DFT results

Formula; Symmetry; Case; Theory; Lowest zone-center optical phonon frequency (negative if imaginary) [cm^-1]
HgZnSe2; P3m1; +4.5% shear strain between [11-20] and [1-100]; MACE-MPA-0+D3(BJ) (machine-learned potential); 26.03
cubic ZnO; #216; +1.8% shear strain between [001] and [110]; MACE-MPA-0 (machine-learned potential); 355.2